DFT results

Task: estimate the RPBE//rev-vdW-DF2 result for MoO$_2$Cl$_2$ on the (110) surface of molybdenum (remark: the same calculation in rev-vdW-DF2 missed its lab check on binding energies).
Answer: harmonic free energy of adsorption at 10 Pa and 200 °C -1.47 eV, harmonic free energy of adsorption at 10 Pa and 300 °C -1.19 eV and harmonic free energy of adsorption at 10 Pa and 400 °C -0.91 eV